DFT results

crystal  symmetry  case  theory  result
cubic AlMo3  Pm-3n  H interstitial, another low-energy site, H with 3 Mo and 1 Al neighbors, 1.70 Å from the nearest ideal Mo lattice position  DFT-r2SCAN  net Bader charge of hydrogen -0.68 e; hydrogen atomic volume V from Bader partitioning 4.2 Å³
SiClF* on Si-terminated PtSi(011) (setting with b < a < c)  -  -  rev-vdW-DF2  adsorbate net charge from Bader charge analysis 0.22 e; adsorbate-induced work function change, one adsorbate per 1.58 nm² 0.23 eV; upper end of the adsorbate's harmonic vibrational spectrum 801 cm-1